DFT results

Crystal & Symmetry & System & Functional & Result & experiment \\
\hline
ZrSc15Bi16S48 & R3, no. 146 & - & r²SCAN & D_calc 4.88 g/cm^3; energy relative to competing phases 50 meV atom⁻¹; crystal binding energy relative to isolated atoms 4.31 eV/atom; DOS(EF) 0.00 per eV per atom & - \\
CrSiSe3 & R-3, no. 148 & - & r²SCAN+rVV10 & D_calc 4.78 g/cm^3; energy relative to competing phases -26 meV atom⁻¹; crystal binding energy relative to isolated atoms 4.00 eV/atom & - \\
ScCo5Ca24O36 & P-3, no. 147 & - & r²SCAN+U & D_calc 3.86 g/cm^3; energy relative to competing phases 49 meV atom⁻¹; DOS(EF) 0.25 per eV per atom & - \\
MnNbSe5 & P21/m & - & r²SCAN & D_calc 5.58 g/cm^3; energy relative to competing phases 2 meV atom⁻¹; crystal binding energy relative to isolated atoms 3.92 eV/atom; DOS(EF) 0.26 per eV per atom & - \\
HfCrF6 & I4/mmm, no. 139 & - & r²SCAN+U & D_calc 4.13 g/cm^3; energy relative to competing phases 34 meV atom⁻¹ & - \\
VAl2O5 & Cmcm, no. 63 & - & r²SCAN & D_calc 3.83 g/cm^3; energy relative to competing phases 50 meV atom⁻¹; crystal binding energy relative to isolated atoms 6.26 eV/atom & - \\
Lu2SrO4 & Cmcm, no. 63 & - & r²SCAN & D_calc 8.39 g/cm^3; energy relative to competing phases 33 meV atom⁻¹; crystal binding energy relative to isolated atoms 6.68 eV/atom & - \\
NaNdTiO4 & P4/nmm & - & r²SCAN & D_calc 5.14 g/cm^3; energy relative to competing phases -2 meV atom⁻¹ & - \\
Ca2V2O7 & C2/m & - & r²SCAN+U & D_calc 3.02 g/cm^3; energy relative to competing phases -47 meV atom⁻¹ & - \\
Ir2PmP2 & P4/nmm, no. 129 & - & r²SCAN & D_calc 11.93 g/cm^3; energy relative to competing phases 28 meV atom⁻¹; DOS(EF) 0.31 per eV per atom & - \\
Ga5Nb2 & P4/mbm, no. 127 & - & r²SCAN & D_calc 7.45 g/cm^3; energy relative to competing phases 51 meV atom⁻¹; crystal binding energy relative to isolated atoms 4.18 eV/atom; DOS(EF) 0.36 per eV per atom & - \\
Be2CaN2 & P-3m1, no. 164 & - & r²SCAN & D_calc 3.14 g/cm^3; energy relative to competing phases 93 meV atom⁻¹; crystal binding energy relative to isolated atoms 5.03 eV/atom & - \\
Cu7Pt4 & P-1, no. 2 & - & r²SCAN & D_calc 14.17 g/cm^3; energy relative to competing phases 39 meV atom⁻¹; crystal binding energy relative to isolated atoms 4.67 eV/atom; DOS(EF) 0.46 per eV per atom & - \\
RhAl8Ca3O16 & Cm, no. 8 & - & PBE0 & D_calc 4.03 g/cm^3; energy relative to competing phases 79 meV atom⁻¹ & - \\
HfSr2S4 & Pbam, no. 55 & - & r²SCAN & D_calc 4.57 g/cm^3; energy relative to competing phases 22 meV atom⁻¹; crystal binding energy relative to isolated atoms 5.29 eV/atom & - \\
CdI2-type HfS2 & - & - & r²SCAN+D4 & D_calc 5.89 g/cm^3; energy relative to competing phases -90 meV atom⁻¹ & density 6.03 g/cm³ (hexagonal, theoretical density) \\
CuGa2AsTe2 & I-4m2 & - & r²SCAN+rVV10 & D_calc 5.81 g/cm^3; energy relative to competing phases 17 meV atom⁻¹; crystal binding energy relative to isolated atoms 3.37 eV/atom & - \\
MoSc2O6 & P42/mnm, no. 136 & - & r²SCAN & D_calc 4.45 g/cm^3; energy relative to competing phases 50 meV atom⁻¹; crystal binding energy relative to isolated atoms 6.47 eV/atom & - \\
SnLa4O8 & C2/m, no. 12 & - & r²SCAN+U+rVV10 & D_calc 6.05 g/cm^3; energy relative to competing phases 112 meV atom⁻¹ & - \\
Ba4GeAs4 & P-43n & - & r²SCAN+rVV10 & D_calc 5.09 g/cm^3; energy relative to competing phases -13 meV atom⁻¹; crystal binding energy relative to isolated atoms 4.01 eV/atom & density 5.04 g/cm³ (single crystal, measured density) \\
Zr4BN3 & C2/m, no. 12 & non-spin-polarized & r²SCAN & D_calc 6.84 g/cm^3; crystal binding energy relative to isolated atoms 7.06 eV/atom; DOS(EF) 0.263 per eV per atom & - \\
ZrPbS3 & Pnma, no. 62 & - & r²SCAN & D_calc 5.32 g/cm^3; energy relative to competing phases -17 meV atom⁻¹; crystal binding energy relative to isolated atoms 4.82 eV/atom & - \\
Ti2MgSi2 & P4/mbm, no. 127 & - & r²SCAN & D_calc 3.71 g/cm^3; crystal binding energy relative to isolated atoms 4.59 eV/atom; DOS(EF) 0.763 per eV per atom & - \\
SnMg2GeN4 & Pc, no. 7 & - & r²SCAN+rVV10 & D_calc 4.83 g/cm^3; crystal binding energy relative to isolated atoms 4.46 eV/atom & - \\
Na32Mn7GaO32 & P1 & - & r²SCAN+U & D_calc 2.94 g/cm^3; energy relative to competing phases 21 meV atom⁻¹ & - \\
Sr5NiNb36O96 & Pm & - & r²SCAN & D_calc 4.97 g/cm^3; energy relative to competing phases 21 meV atom⁻¹; crystal binding energy relative to isolated atoms 6.68 eV/atom & - \\
WMg15Si16O48 & Cm, no. 8 & - & r²SCAN & D_calc 4.31 g/cm^3; energy relative to competing phases 297 meV atom⁻¹; crystal binding energy relative to isolated atoms 5.79 eV/atom & - \\
TiMg15Si8O32 & R-3m, no. 166 & - & r²SCAN0 & D_calc 3.68 g/cm^3; energy relative to competing phases 63 meV atom⁻¹ & - \\
SnCaSe2 & R-3m, no. 166 & - & r²SCAN & D_calc 4.85 g/cm^3; energy relative to competing phases 70 meV atom⁻¹; crystal binding energy relative to isolated atoms 3.92 eV/atom & - \\
Ga3BN4 & Cm, no. 8 & - & r²SCAN & D_calc 5.77 g/cm^3; energy relative to competing phases 271 meV atom⁻¹; crystal binding energy relative to isolated atoms 4.80 eV/atom & - \\
Ti6Ba2O13 & C2/m, no. 12 & - & r²SCAN & D_calc 4.79 g/cm^3; energy relative to competing phases -9 meV atom⁻¹; crystal binding energy relative to isolated atoms 6.65 eV/atom & - \\
CdK2GeTe4 & I-42m, no. 121 & - & r²SCAN & D_calc 4.72 g/cm^3; energy relative to competing phases -14 meV atom⁻¹; crystal binding energy relative to isolated atoms 2.70 eV/atom & - \\